Computed values

GGA-PBEsol predicts that Co4Pd2PtMn2 in C2/m has a total magnetic moment per atom of 1.62 μB per atom.
r²SCAN predicts that a (11-20)-oriented RbCeSe2 surface in R-3m (t_film = 4.3 Å) (remark: doubtful: the cell isn't fully relaxed) has a valence band maximum below the vacuum level of 3.40 eV.